DFT results

Calculations on Ge$_2$Ir$_2$Y in P4/nmm, No. 129 with DFT (r2SCAN) yield an electronic density of states N(E$_F$) with SO coupling of 0.48 per eV per atom.